InAuTi$_6$ (space group Pm$\bar{3}$) by DFT (r2SCAN) -> E$_f$ -0.28 eV atom⁻¹